Simulation summary

* ordered PbBr0.5Cl1.5 in Pmc21, no. 26: r2SCAN+rVV10 mass density 6.06 g/cm^3, energy above the convex hull of competing phases 21 meV atom⁻¹, E_coh 3.29 eV/atom
* Au2O3 (auric oxide) in Fdd2, no. 43: DFT-HSE06 computed E_gap 2.52 eV
* Sr3Mo4O13 in I4/mmm, no. 139: DFT-r2SCAN magnetic moment 0.00 μB per atom
* TlHgSeS in C2, no. 5: r2SCAN+rVV10 mean atomic volume 28.4 Å³ per atom